- AlN, Zr–N defect pair (Zr_Al–Nᵢ), charge state +1, C1 symmetry, close to Cs: r2SCAN meta-GGA (remark: the structure changed as it relaxed) N–N bond length at the defect 1.351 angstrom, total spin magnetic moment 1 μB